Computed values

CaNi₂As₂ (I4/mmm, no. 139) by r²SCAN -> frequency of the softest optical mode at the Brillouin-zone center 34 1/cm, maximum zone-center phonon frequency without the nonanalytic correction 241 1/cm
Sr₂CdCl₄F₂ (P4̄m2, no. 115) by the Bethe-Salpeter equation (on r2SCAN's bands) -> S_1 exciton binding energy (BSE) 0.771 eV, energy of the first bright exciton relative to the lowest singlet exciton 0.000 meV, total oscillator strength of the lowest bright exciton 1.72 per nm³, lowest bright exciton oscillator strength for optimally polarised light 2.6 per nm³, ΔE_ST 144.6 meV
Si₇AsH₇ (P1, no. 1) by r2SCAN+rVV10 -> electron effective mass for density of states calculations 1.89 m₀, minimum directional electron effective mass 0.16 m₀, m*_e along the heaviest axis 7.77 m₀, splitting between the lowest and next conduction bands at the conduction band minimum 0.46 eV, valence-band DOS effective mass 0.86 m₀, smallest principal effective mass of holes 0.16 m₀
NbOsSb (F4̄3m, no. 216) by r²SCAN -> magnetization M 0.00 μ_B/atom
Na₂BaSnS₄ (I4̄2d, no. 122), temperature: 300 by Boltzmann equation in r2SCAN -> average κ_L at room temperature (BTE, r2SCAN) 0.90 W m⁻¹ K⁻¹
MgRuGa2 (Fm-3m) by a learned potential, on a structure that the potential relaxed and DFT didn't -> V_MLIP (MLIP-relaxed geometry, not DFT-relaxed) 14.91 Å3/atom, ΔE_f with both energy and relaxation from an ML potential instead of DFT -0.148 eV per atom, energy relative to competing phases from a machine-learning potential, on a geometry optimized with the potential but not with DFT 213 meV/atom
Rb₂ZrS₄ (Pbca, no. 61) by r2SCAN+rVV10 -> E_f -1.53 eV per atom
Rb2HgSe2 (Pbam) by r2SCAN+rVV10 (remark: without LO-TO splitting) -> highest phonon wavenumber at q = 0 (without LO–TO splitting) 256 1/cm
Tl₄OF₂ (C2/m, no. 12) by r2SCAN+rVV10 -> total (electronic + ionic) dielectric constant 42.2
Zr₂Cu₂Zn (P4/mbm, no. 127) by r²SCAN -> V/N 16.9 Å3/atom
RaPb₂F₆ (I4/mmm, no. 139) by HSE -> calculated bandgap energy 5.22 eV
LiPtAl₂ (Fm3̄m, no. 225) by r²SCAN -> intermediate-to-maximum principal plasma frequency ratio 1